Task: estimate the RPA@r²SCAN result for LiCa2CuO4 in P4/mmm.
Answer: formation energy -2.21 eV per atom

Q: What does hybrid DFT (HSE06) give for Fe2CoNi2Ir7 in Cmm2 (2 + 2 superlattice) (remark: doubtful: it includes the strain energy of another functional's geometry)?
A: The formation energy is -0.03 eV per atom.

Task: estimate the AM05 result for CrMnTi₄ in Cmmm (1:1 superlattice) (remark: doubtful: it includes the strain energy of another functional's geometry).
Answer: formation energy -0.04 eV per atom

Task: estimate the rev-vdW-DF2 result for PtMnSe₂S₂ in P2/m (4:4 superlattice).
Answer: formation energy -0.45 eV per atom

Task: estimate the PET-OMat-S (machine-learned potential) result for PbSnIn₄Zn₂Sr₂ in P4mm (2:2 superlattice).
Answer: formation energy -0.29 eV per atom

Q: What does hybrid DFT (HSE06) give for ZnSbP in R3m?
A: The formation energy is 0.19 eV per atom.

Task: estimate the PET-OMat-S (machine-learned potential) result for ZnMgC₃ in P2/m (1:1 superlattice).
Answer: formation energy 0.33 eV per atom

Task: estimate the RPA@PBEsol result for fct PtCo (remark: doubtful: it includes the strain energy of another functional's geometry).
Answer: formation energy -0.16 eV per atom